{"formula": "Rh2AuIn2", "sg": "P4/mbm, no. 127", "xc": "DFT-r2SCAN", "permittivity at 633 nm (ε1)": -4.1, "permittivity at 633 nm (ε2)": 15}
{"formula": "PdAgAl2", "sg": "P4/mmm, no. 123", "xc": "DFT-r2SCAN", "permittivity at 633 nm (ε1)": -2.2, "permittivity at 633 nm (ε2)": 20}
{"formula": "ScPd6Cu", "sg": "Fm-3m, no. 225", "xc": "DFT-r2SCAN", "permittivity at 633 nm (ε1)": -0.16, "permittivity at 633 nm (ε2)": 20}
{"formula": "LaRuSi3", "sg": "I4mm, no. 107", "xc": "DFT-r2SCAN", "permittivity at 633 nm (ε1)": -1.9, "permittivity at 633 nm (ε2)": 25}
{"formula": "BaSrAuGe3", "sg": "Fmmm, no. 69", "xc": "DFT-r2SCAN", "permittivity at 633 nm (ε1)": 7.0, "permittivity at 633 nm (ε2)": 20}
{"formula": "Zr2Co2Ir2ZnIn", "sg": "P-4m2", "xc": "DFT-r2SCAN", "permittivity at 633 nm (ε1)": 11, "permittivity at 633 nm (ε2)": 17}
{"formula": "La4Ni3Cu", "sg": "Pmm2", "xc": "DFT-r2SCAN", "permittivity at 633 nm (ε1)": -3.2, "permittivity at 633 nm (ε2)": 21}
{"formula": "Zr2TiPd4P4", "sg": "Pm", "xc": "DFT-r2SCAN", "permittivity at 633 nm (ε1)": 6.1, "permittivity at 633 nm (ε2)": 24}